phonons alone in PBEsol, at 300 K run on In2Ti5C3 (space group R-3m) finished: mean free path of electrons at 300 K = 16.1 nm
phonons alone in PBEsol, at 300 K run on Al6Co5Fe5Si4 (space group I-4) finished: mean free path of electrons at 300 K = 96.4 nm
phonons alone in PBEsol, at 300 K run on BeYSi (space group P63/mmc) finished: mean free path of electrons at 300 K = 9.6 nm
phonons alone in PBEsol, at 300 K run on Ba2C12HF (space group P-6m2) finished: mean free path of electrons at 300 K = 19.0 nm
phonons alone in PBEsol, at 300 K run on SnRh3Mg6 (space group P4/mmm) finished: mean free path of electrons at 300 K = 14.9 nm
phonons alone in PBEsol, at 300 K run on Zr3HfMgY2Li2N8 (space group P3m1) finished: mean free path of electrons at 300 K = 8.7 nm
phonons alone in PBEsol, at 300 K run on ordered PtHg0.25Zn0.75 (space group P4/mmm) finished: mean free path of electrons at 300 K = 31.1 nm
phonons alone in PBEsol, at 300 K run on MgCoB4 (space group Cmmm) finished: mean free path of electrons at 300 K = 17.1 nm
phonons alone in PBEsol, at 300 K run on Be4PdLi (space group F-43m) finished: mean free path of electrons at 300 K = 8.6 nm
phonons alone in r2SCAN, at 300 K run on CaNiCuP2 (space group I-4m2) finished: mean free path of electrons at 300 K = 13.8 nm
phonons alone in r2SCAN, at 300 K run on V5Si3B (space group P63/mcm) finished: mean free path of electrons at 300 K = 4.3 nm, phonon-limited resistivity at 300 K = 40.47 μΩ cm
phonons alone in PBEsol, at 300 K run on HfScB4 (space group C2/m) finished: mean free path of electrons at 300 K = 18.2 nm